r²SCAN run on PtPdAgAl (P4mm, No. 99), neutral Pd_Ag center, 32-atom cell finished: mean outward relaxation of the nearest neighbours around the defect = -0.018 Å, maximum change in position of a host atom = 0.022 Å